crystal & case & functional & remark & result \\
\hline
amorphous SiO2 with 4.1 OH per nm² & reaction Mo(CO)6 → Mo(CO)5* + CO at a full inhibitor layer of 2,2,6,6-tetramethyl-3,5-heptanedione (enol) (bound by Hthd + OH* → C11H19O2* + H2O; 1.4 per nm²), less one molecule per cell,, 1.45 nm² cell, gas at 10 Pa & transition-state theory on HSE06-D3(BJ)//r2SCAN+rVV10 & not checked against measurements; from a constrained structure, not a true saddle; one patch of a glass that a learned potential made; the slab has a lower form; with estimated vibrations & Arrhenius Ea of the reaction from the adsorbed state at 250 °C 1.50 eV; base-10 logarithm of the unimolecular rate constant from the adsorbed state in s⁻¹ at 250 °C -2.3; log10 of the backward rate constant (s⁻¹) at 250 °C 5.1; decadic logarithm of the reaction probability per incident molecule at 250 °C -11.0 \\
a-Al2O3 with an OH site density of 7.2 sites/nm² & reaction O-H* + Ru(C6H6)(chd) → O-Ru(C6H6)(chd·H)* (Ru(C6H6)(chd) = (benzene)(1,3-cyclohexadiene)ruthenium), 10 Pa gas pressure, 1.11 nm² cell & transition-state theory on r2SCAN+rVV10 & this method missed its lab check on sticking probabilities; a lower path may exist; includes a surface proton's move; one patch of a glass that a learned potential made; other bonds change too; the slab has a lower form & Arrhenius Ea of the reaction from the adsorbed state at 250 °C 0.83 eV; base-10 logarithm of the Arrhenius A factor for reaction from the adsorbed precursor state in s⁻¹ at 250 °C 11.2; base-10 logarithm of the unimolecular rate constant from the adsorbed state in s⁻¹ at 250 °C 3.2; log₁₀ of the forward reaction rate per surface site (s⁻¹) at 250 °C, back reaction ignored -1.9 \\
amorphous Si3N4, surface groups: 4.3 NH2/nm² + 4.3 NH/nm² & reaction N-H* + HfCp(NMe2)3 → N-Hf(C5H5)(NMe2)2* + HNMe2 (HfCp(NMe2)3 = (cyclopentadienyl)tris(dimethylamido)hafnium) at a full inhibitor layer of 2,2,6,6-tetramethyl-3,5-heptanedione (enol) (bound by Hthd + NH2* → C11H19O2* + NH3; 1.7 per nm²), less one molecule per cell,, 10 Pa gas pressure, 1.16 nm² cell & transition-state theory on optB88-vdW//r2SCAN+rVV10 & not checked against measurements; its edge-sharing tetrahedra may be unusually reactive; one patch of a glass that a learned potential made; the reference layer relaxed to a lower form; the slab has a lower form; with estimated vibrations & Arrhenius Ea of the reaction from the adsorbed state at 250 °C 0.95 eV; base-10 logarithm of the unimolecular rate constant from the adsorbed state in s⁻¹ at 250 °C 1.2; log10 of the backward rate constant (s⁻¹) at 250 °C 10.6; decadic logarithm of the reaction probability per incident molecule at 250 °C -7.3 \\
a-HfO2 with an OH site density of 6.7 sites/nm² & reaction O-H* + Ru(tmm)(CO)3 → O-Ru(CO)3(tmm·H)* (Ru(tmm)(CO)3 = tricarbonyl(trimethylenemethane)ruthenium) at a full inhibitor layer of trimethoxy(propyl)silane (bound by Si(nPr)(OMe)3 + H* → SiC5H13O2* + CH4O; 2.5 per nm²), less one molecule per cell,, 10 Pa gas pressure, 1.19 nm² cell & transition-state theory on HSE06-D3(BJ)//r2SCAN+rVV10 & not checked against measurements; one patch of a glass that a learned potential made; with estimated vibrations & Arrhenius Ea of the reaction from the adsorbed state at 250 °C 1.62 eV; base-10 logarithm of the unimolecular rate constant from the adsorbed state in s⁻¹ at 250 °C -3.7; decadic logarithm of the reaction probability per incident molecule at 250 °C -15.1 \\
AlN(0001) with three NH2 and one NH3 per four surface Al atoms & reaction NH2* + BuSH → SBu* + NH3 (BuSH = butanethiol), 10 Pa gas pressure, 1.00 nm² cell & transition-state theory on r2SCAN+rVV10 & this method missed its lab check on sticking probabilities; the polar slab has an unscreened field; the saddle may be that of another motion & Arrhenius Ea of the reaction from the adsorbed state at 250 °C 2.03 eV; base-10 logarithm of the Arrhenius A factor for reaction from the adsorbed precursor state in s⁻¹ at 250 °C 13.0; base-10 logarithm of the unimolecular rate constant from the adsorbed state in s⁻¹ at 250 °C -6.6; log10 of the backward rate constant (s⁻¹) at 250 °C -3.0; decadic logarithm of the reaction probability per incident molecule at 250 °C -19.4 \\
clean (0001) facet of Ru & reaction Ru(tmm)(CO)3 → Ru(tmm)(CO)2* + CO* (Ru(tmm)(CO)3 = tricarbonyl(trimethylenemethane)ruthenium) at a full inhibitor layer of iodoethane (bound by EtI → C2H4* + I* + ½ H2; 2.5 per nm²), 10 Pa gas pressure, 1.57 nm² cell & transition-state theory on rev-vdW-DF2//r2SCAN+rVV10 & not checked against measurements; from a constrained structure, not a true saddle; the inhibitors move aside, over an unknown barrier; the top may be a constrained point on the way into the layer; with estimated vibrations & Arrhenius Ea of the reaction from the adsorbed state at 250 °C 1.18 eV; base-10 logarithm of the unimolecular rate constant from the adsorbed state in s⁻¹ at 250 °C 1.4; log10 of the backward rate constant (s⁻¹) at 250 °C -3.3; decadic logarithm of the reaction probability per incident molecule at 250 °C -12.0 \\
clean (110) facet of W & reaction Ru(tmm)(CO)3 → Ru(tmm)(CO)2* + CO* (Ru(tmm)(CO)3 = tricarbonyl(trimethylenemethane)ruthenium) at a full inhibitor layer of butanethiol (bound by BuSH → C4H9* + S* + ½ H2; 2.7 per nm²), less one molecule per cell,, 10 Pa gas pressure, 1.48 nm² cell & transition-state theory on rev-vdW-DF2//r2SCAN+rVV10 & not checked against measurements; an unconfirmed saddle; the inhibitors move aside, over an unknown barrier; with estimated vibrations & Arrhenius Ea of the reaction from the adsorbed state at 250 °C 1.00 eV; base-10 logarithm of the unimolecular rate constant from the adsorbed state in s⁻¹ at 250 °C 3.5; log10 of the backward rate constant (s⁻¹) at 250 °C 5.9; log₁₀ of the forward reaction rate per surface site (s⁻¹) at 250 °C, back reaction ignored 3.4 \\
amorphous MoO3 with 4.1 OH per nm² (a model of molybdenum's native oxide) & reaction O-H* + MoOF4 → O-MoOF3* + HF, 1.46 nm² cell, gas at 10 Pa & transition-state theory on rev-vdW-DF2//r2SCAN+rVV10 & this method missed its lab check on sticking probabilities; a lower path may exist; from a constrained structure, not a true saddle; one patch of a glass that a learned potential made; with estimated vibrations & Arrhenius Ea of the reaction from the adsorbed state at 250 °C 0.62 eV; base-10 logarithm of the unimolecular rate constant from the adsorbed state in s⁻¹ at 250 °C 7.0; decadic logarithm of the reaction probability per incident molecule at 250 °C -3.4 \\
clean (111) facet of Cu & reaction [C4H9S]* + Hf(NMe2)4 → NMe2* + [C4H9S]Hf(NMe2)3 (Hf(NMe2)4 = tetrakis(dimethylamido)hafnium) at a full inhibitor layer of butanethiol (bound by BuSH → C4H9S* + ½ H2; 6.1 per nm²), 10 Pa gas pressure, 1.48 nm² cell & transition-state theory on rev-vdW-DF2//r2SCAN+rVV10 & not checked against measurements; a surface atom is drawn up, over an unknown barrier; an inhibitor lifts off the surface, over an unknown barrier; from a constrained structure, not a true saddle; includes a rearrangement of the surface; the top may be a constrained point on the way into the layer; with estimated vibrations & Arrhenius Ea of the reaction from the adsorbed state at 250 °C 2.98 eV; base-10 logarithm of the unimolecular rate constant from the adsorbed state in s⁻¹ at 250 °C -18.8; decadic logarithm of the reaction probability per incident molecule at 250 °C -34.7 \\
clean (100)-oriented TiN surface & reaction Ru(tmm)(CO)3 → Ru(tmm)(CO)2* + CO* (Ru(tmm)(CO)3 = tricarbonyl(trimethylenemethane)ruthenium) at a full inhibitor layer of CF3COOH (bound by CF3COOH → C2O2F3* + ½ H2; 5.6 per nm²), less one molecule per cell,, 10 Pa gas pressure, 1.78 nm² cell & transition-state theory on r2SCAN+rVV10 & not checked against measurements; from a constrained structure, not a true saddle; its electronic state is in doubt; with estimated vibrations & Arrhenius Ea of the reaction from the adsorbed state at 250 °C 0.92 eV; base-10 logarithm of the Arrhenius A factor for reaction from the adsorbed precursor state in s⁻¹ at 250 °C 11.3; base-10 logarithm of the unimolecular rate constant from the adsorbed state in s⁻¹ at 250 °C 2.4; log₁₀ of the forward reaction rate per surface site (s⁻¹) at 250 °C, back reaction ignored -5.4 \\